{"formula": "adlayer of atomic Cl on Al/Cu-terminated θ-CuAl2(101)", "case": "A = 1.41 nm²", "xc": "optB88-vdW//rev-vdW-DF2", "remark": "not checked against measurements; the surface itself rearranges; at best metastable in rev-vdW-DF2; lies above a mixture of thinner and denser layers in rev-vdW-DF2; may be far too high, as forms that rebuild the surface were set aside", "E_form per adsorbate (mean, 10.7 nm⁻², Cl2(g) reference) [eV]": -2.01}